Formula  Symmetry  Case  Theory  Result
NbVN2  Pmm2  neutral vanadium on the niobium site, 32-atom cell  GGA-PBEsol  average DOS within approximately ±0.4 eV of the Fermi level 0.186 states/eV per atom
SrPd2Ge2  I4/mmm  -  r²SCAN  average DOS within approximately ±0.4 eV of the Fermi level 0.507 states/eV per atom
KAg  P4/mmm  -  GGA-PBE  average DOS within approximately ±0.4 eV of the Fermi level 0.190 states/eV per atom; direction-averaged ωp 2.359 eV; in-plane Drude plasma frequency 2.364 eV; c-axis unscreened plasma energy 2.349 eV; ρ0λ averaged over transport directions 57.57 10⁻¹⁶ Ω m²; basal-plane ρλ 57.09 10⁻¹⁶ Ω m²
In4Te3  R-3m  -  GGA-PBE  average DOS within approximately ±0.4 eV of the Fermi level 0.427 states/eV per atom